Calculations on the etch step O3(g) → 3 O (each on 3 Ti) (O3 breaking its O-O bond) on bare TiN(111) with Ti as the outermost layer (surface area of 0.93 nm² per cell) with r2SCAN+rVV10 (remark: not checked against measurements; no saddle was found; r2SCAN+rVV10's magnetism here may be an artefact) yield an activation barrier (from the start of the path) of 0.00 eV.

Calculations on a bismuth-for-aluminum substitution in trigonal Ni2Al3 [P-3m1, no. 164] (most favorable crystallographically distinct site) with PBEsol on r2SCAN geometries (remark: not checked against measurements) yield a solution energy (against bulk Bi and bulk Al) of 1.80 eV.